DFT results

According to DFT (r2SCAN), Pt2NbGe [Pmma, No. 51] has a σ_abs/V for a small spherical nanoparticle in water at λ = 400–700 nm of 11 μm²/μm³ and a σ_abs/V for a small spherical nanoparticle in water at λ = 700–1350 nm of 4.0 μm²/μm³.